Computed values

- MgZnS2 [I-42d]: HISS calculated band gap 4.49 eV
- ordered Mg1.5Zn0.5In [P4/mmm, tetragonal], (110)-oriented surface, 8.9 Å film: mTASK calculated band gap 0.00 eV
- CsAgTeCl6 [P312, trigonal], (11-20)-oriented surface, 10.4 Å film: r2SCAN calculated band gap 1.95 eV
- Hf2ZrNi4As4 [I-42m, tetragonal]: LDA calculated band gap 0.50 eV
- SiTe [Cmc21, orthorhombic]: r2SCAN+D4 calculated band gap 0.65 eV; vs lab value: SiTe (amorphous): optical gap 1.24 eV (mobility edge to mobility edge transition, pump-probe reflectivity)
- Nb4V2Mo3 [P-3m1], (10-10) surface, 11.6 Å film: HISS calculated band gap 0.00 eV
- SrInP [P4/nmm, tetragonal], (110)-oriented surface, 9.1 Å film: HSE12 calculated band gap 0.00 eV
- Ca2NiC2 [P-3m1, trigonal], (010)-oriented surface, 6.6 Å film: vdW-DF-C09 calculated band gap 0.00 eV